Task: estimate the DFT-r2SCAN result for InAlGeO5 [Pbam, no. 55].
Answer: enthalpy of formation -2.26 eV/atom

Q: What does r2SCAN+rVV10 give for the LuMgAl3Te3S4(0001) surface [P-3m1, no. 164] (remark: about 2.3 eV more on a face of like energy)?
A: The semilocal IP is 5.22 eV and the electron affinity at the semilocal level is 3.05 eV.

Q: What does DFT-r2SCAN give for Li5AlF8 [P4332]?
A: The G is 31 GPa and the E-modulus is 81 GPa.

Q: What does DFT-r2SCAN give for Ta2Co3Si2 [R3m]?
A: The cell volume per atom is 13.4 Å³ per atom.